ordered Na0.2Li0.8F (R-3m, #166); DFT (r2SCAN); average volume per atom: 9 Å^3/atom
BaO5Zr2 (C2/m, #12); DFT (r2SCAN); average volume per atom: 15 Å^3/atom